DFT results

Pd₅IrAs [P4/mmm] | SevenNet-0 (machine-learned potential) | C44: 61.73 GPa | polycrystalline Poisson's ratio ν (Hill average): 0.384 | longitudinal wave velocity of the polycrystalline aggregate: 4.621 km/s | speed of sound (shear waves, polycrystal): 2.005 km/s | Debye temperature derived from elastic moduli: 267.8 K
Zn₂AuCaSi [I4mm], -3.6% [100] uniaxial strain | DFT (PBEsol) | computed E_gap: 0.0 eV
Ti3Ta2NbCu3Ru3 [Cmm2] | DFT (PBEsol) | formation enthalpy: -0.2 eV/atom
VTiC [I4₁md] | optB86b-vdW | average volume per atom: 12 Å^3/atom
MoAl7 [P2/m] | DFT (PBEsol) | density of states within about 0.2 eV of the Fermi energy: 0.501 states/eV per atom | G_VRH: 42.94 GPa | E_VRH: 113.8 GPa | polycrystalline Poisson's ratio ν (Hill average): 0.325 | longitudinal wave velocity of the polycrystalline aggregate: 6.623 km/s | speed of sound (shear waves, polycrystal): 3.374 km/s
Hf2ZrSe4Te2 [P3m1], at 2 GPa | rev-vdW-DF2 | density of states within about 0.2 eV of the Fermi energy: 0.248 states/eV per atom
GaSrSi [I4₁md] | DFT (r2SCAN) | phonon-limited in-plane resistivity ρab at 300 K: 84.52 μΩ-cm | ρph(300 K) along c: 86.67 μΩ-cm | EPC constant λ: 1.261 | conduction-electron mean free path at 300 K: 2.351 nm
AlNiSc₂ [P4/mmm] | DFT (r2SCAN) | formation enthalpy: -0.5 eV/atom